DFT results

Sr4SSe3 (R-3m), +1% uniaxial strain along [11-20] | DFT (PBE) | calculated band gap: 2.24 eV
marcasite-type ruthenium diarsenide | GW (G₀W₀@PBEsol) | calculated band gap: 0.78 eV; vs measured: optical gap 0.8 eV (300 K, direct, approximate)
rhombohedral HfNbCN (#160), using the VHfCN cell parameters | DFT (LDA) | calculated band gap: 0.00 eV
tetragonal CdBeSi2P4 (#82), P = 16 GPa | DFT (PBE) | calculated band gap: 1.04 eV